PBEsol gives Mg3S2Se (space group P63mc) (at 2 GPa) a median ħω of optical transitions of 6.584 eV. WC predicts that TiWAl6 (space group C2/m) has an electronic density of states near the Fermi level (within about 0.2 eV) of 0.238 states/eV per atom. r²SCAN gives SrPbHf2O6 (space group Imm2) ((100) biaxial strain, ε∥ = +1.5%, ε⊥ = 0) a median ħω of optical transitions of 7.407 eV, an energy relative to the unstrained structure of 7.331 meV/atom and a direction-averaged in-plane stress σip (positive for tension) of 5.668 GPa. AM05 predicts that YPd2Pb2 (space group I4/mmm) has an electronic density of states near the Fermi level (within about 0.2 eV) of 0.561 states/eV per atom. PBEsol predicts that HfTi7B4N4 (space group Cm) has a mean atomic volume of 10.2 Å³ per atom. r²SCAN gives Cs2NbI6 (space group Fm-3m) (-2.4% equibiaxial strain in (110)) a density ρ of 4.836 g/cm^3, a mean nearest-neighbor separation of 3.074 angstrom, a minimum first-shell distance around Cs of 4.023 angstrom, a longest Cs–X distance (X = first-shell neighbor) of 4.203 angstrom and a strain perpendicular to the (110) plane of 2.008 %. rev-vdW-DF2 gives InSCl (space group R3m) a mean atomic volume of 27.7 Å³ per atom. rev-vdW-DF2 gives Zr2Sn3S4Se6 (space group P3m1) a mean atomic volume of 24.7 Å³ per atom. N12 predicts that potassium hydrogen difluoride (space group R-3m) has a θD from the mean sound velocity of 235.9 K. MEAM (force field) gives Mn14CrCo (space group P4/mmm) a shear modulus (VRH average) of 41.94 GPa, a polycrystalline Young's modulus (Hill) of 114.5 GPa, a C11 of 212.6 GPa, a C12 of 87.28 GPa, a C13 of 124.9 GPa and a C33 of 175.3 GPa. PET-MAD-S 1.6 (machine-learned potential) gives BeCdSe2 (space group I-42d) a ΔEf of -0.84 eV atom⁻¹. HSE06 predicts that ordered Rb0.5K0.5C (space group Pmmn) has a calculated VBM–CBM gap of 4.89 eV.